Calculated properties

α-cristobalite SiO2(101) with 4.9 single silanols per nm², etch step (*O)3Si(CH3) + CF3(g) → (*O)3Si(CH2•) + CHF3(g) (CF3• taking H), 1.63 nm² cell
functional: HSE06-D3(BJ)//r²SCAN+rVV10 with a CCSD(T) cluster correction
remark: not checked against measurements
adsorption energy before reaction (negative if bound): -0.19 eV
reaction energy (from the separated reactants to the separated products): -0.21 eV
reaction energy (from the separated reactants to the adsorbed products, before desorption): -0.45 eV
desorption energy of the gaseous product: 0.24 eV